Computed values

Calculations on V2Cu3Ir3 (P-6m2) (on the lattice of V2Ru3Ir3) with r²SCAN+SOC yield a density of states within about 0.2 eV of the Fermi level of 0.642 states/eV per atom.
Calculations on ZnRuPtZr (F-43m) with DFT-r2SCAN yield a density of states within about 0.2 eV of the Fermi level of 0.121 states/eV per atom.
With vdW-DF-cx, we obtain for AuPdTi2La (I4mm) a density of states within about 0.2 eV of the Fermi level of 1.345 states/eV per atom.
Calculations on AlPt2Sr2 (Immm) (with the lattice vectors of Sr2Pt2Sn) with DFT-PBEsol yield a density of states within about 0.2 eV of the Fermi level of 0.465 states/eV per atom, a Drude plasma energy (mean over directions) of 4.100 eV and a resistivity times mean free path, ρλ (mean over directions) of 18.89 10⁻¹⁶ Ω m².
With rVV10, we obtain for GaTe (R-3m) (+1.5% strain along the [11-20] axis, no transverse cell relaxation) a density of states within about 0.2 eV of the Fermi level of 0.039 states/eV per atom, an energy relative to the unstrained cell of 1.322 meV/atom and a uniaxial stress, positive in tension of 0.880 GPa.
Calculations on Zn2Ni3Cr (P4/mmm) with r²SCAN+rVV10 yield a density of states within about 0.2 eV of the Fermi level of 0.650 states/eV per atom.
Calculations on BaSr3SiGe3 (Pmm2) with MS-PBEl yield a density of states within about 0.2 eV of the Fermi level of 0.288 states/eV per atom.
With AM05, we obtain for MnV3Zr2 (R-3m) a density of states within about 0.2 eV of the Fermi level of 1.196 states/eV per atom.
With DFT-r2SCAN, we obtain for D022 Al3Ti (I4/mmm) a density of states within about 0.2 eV of the Fermi level of 0.413 states/eV per atom and a mean Fermi velocity of 4.949 10⁵ m/s.
With r²SCAN+SOC, we obtain for Al2Co (Cmcm) a density of states within about 0.2 eV of the Fermi level of 0.402 states/eV per atom.
Calculations on Zr4AuCu (Cmmm) with DFT-HSE06 yield a density of states within about 0.2 eV of the Fermi level of 0.456 states/eV per atom.
With DFT-r2SCAN, we obtain for ZnTi2N (P63/mmc) (+2.4% strain along the [1-100] axis, no transverse cell relaxation) a density of states within about 0.2 eV of the Fermi level of 0.460 states/eV per atom, an energy relative to the unstrained cell of 6.986 meV/atom and a uniaxial stress, positive in tension of 7.212 GPa.